First-principles data

AuGaS2 (space group R3m) | PBEsol+D3(BJ) (remark: doubtful) | average Fermi velocity 3.262 10⁵ m/s
BaSi6N8 (space group Imm2), S atom occupying a N lattice site (S_N) (site 3 of 3), 1/16 substitution | GGA-PBE (remark: doubtful) | energy of substitution 2.69 eV
Ti5Ge3 (space group P63/mcm), neutral Ti vacancy (8-fold site), 32-atom cell | GGA-PBE | D(E) averaged from about 0.4 eV below to about 0.4 eV above EF 0.750 states/eV per atom
A15 Nb3Ir, W atom occupying a Nb lattice site (W_Nb), 1/24 substitution | GGA-PBEsol | D(E) averaged from about 0.4 eV below to about 0.4 eV above EF 0.773 states/eV per atom